First-principles data

B3LYP-D4/C-PCM with no outer waters gives aqueous [Y(C6H4O7)(H2O)5]⁻ (dodecahedral, singlet, ligand bound by 1 alcohol O and 2 carboxyl O; ligand, in any protonation state: citrate) a O-H bond length of the most positive H of 0.970 Å, a zero-point energy of 590.9 kJ/mol and a coordination number of Y of 8.

B3LYP-D4/C-PCM with no outer waters predicts that [WF5(H2O)]− in water (octahedral, triplet) has a O-H bond length of the most positive H of 0.973 Å, a zero-point energy of 88.8 kJ/mol and a coordination number of W of 6.

B3LYP-D4/C-PCM with no outer waters gives [Hf(C6H4NO2)(OH)5]2- (solvent: water) (pentagonal bipyramidal, singlet, ligand bound by 1 carboxyl O and 1 ring N; ligand, in any protonation state: picolinate) a O-H bond length of the most positive H of 0.966 Å, a zero-point energy of 408.3 kJ/mol and a coordination number of Hf of 7.

B3LYP-D4/C-PCM with no outer waters gives aqueous [MoO(H3SiO4)(OH)2(H2O)2] (distorted octahedral, doublet, ligand bound by 1 O, protonated at O ×3; ligand, in any protonation state: silicate) a O-H bond length of the most positive H of 0.972 Å, a zero-point energy of 334.1 kJ/mol and a coordination number of Mo of 6.

B3LYP-D4/C-PCM with no outer waters gives [Ru(C2H4NO2)2(H2O)2](aq) (octahedral, singlet, ligand bound by 2 amine N and 2 carboxyl O; ligand, in any protonation state: glycinate) a O-H bond length of the most positive H of 0.970 Å, a zero-point energy of 504.3 kJ/mol and a coordination number of Ru of 6.

B3LYP-D4/C-PCM with no outer waters gives aqueous [TiF2(OH)2(H2O)2]⁻ (distorted octahedral, doublet) a O-H bond length of the most positive H of 0.970 Å, a zero-point energy of 200.5 kJ/mol and a coordination number of Ti of 6.

B3LYP-D4/C-PCM with no outer waters predicts that [Ga(C6H15NO3)(H2O)5]³⁺(aq) (octahedral, singlet, ligand bound by 1 alcohol O, protonated at alcohol O ×2 and amine N; ligand, in any protonation state: triethanolamine) has a O-H bond length of the most positive H of 0.974 Å, a zero-point energy of 929.8 kJ/mol and a coordination number of Ga of 6.

B3LYP-D4/C-PCM with no outer waters gives [La(C10H12N2O8)(H2O)3]− in water (roughly capped square antiprismatic, singlet, ligand bound by 2 amine N and 4 carboxyl O; ligand, in any protonation state: ethylenediaminetetraacetate) a O-H bond length of the most positive H of 0.970 Å, a zero-point energy of 808.6 kJ/mol and a coordination number of La of 9.

B3LYP-D4/C-PCM with no outer waters predicts that aqueous [Ti(C3H2O4)(H2O)4]⁺ (octahedral, doublet, ligand bound by 2 carboxyl O; ligand, in any protonation state: malonate) has a O-H bond length of the most positive H of 0.972 Å, a zero-point energy of 399.1 kJ/mol and a coordination number of Ti of 6.

B3LYP-D4/C-PCM with no outer waters predicts that aqueous [Sn(C6H4O2)(OH)3(H2O)]⁻ (octahedral, singlet, ligand bound by 2 phenolic O; ligand, in any protonation state: catecholate) has a O-H bond length of the most positive H of 0.972 Å, a zero-point energy of 391.3 kJ/mol and a coordination number of Sn of 6.

B3LYP-D4/C-PCM with no outer waters gives Sn(C3H4N2)2(H2O)3²⁺ (aq) (roughly square pyramidal, singlet, ligand bound by 2 ring N, protonated at ring N ×2; ligand, in any protonation state: pyrazole) a O-H bond length of the most positive H of 0.973 Å, a zero-point energy of 572.7 kJ/mol and a coordination number of Sn of 5.

B3LYP-D4/C-PCM with no outer waters predicts that [Sr(C3H2O4)(H2O)7](aq) (square antiprismatic, singlet, ligand bound by 1 carboxyl O; ligand, in any protonation state: malonate) has a O-H bond length of the most positive H of 0.970 Å, a zero-point energy of 575.8 kJ/mol and a coordination number of Sr of 8.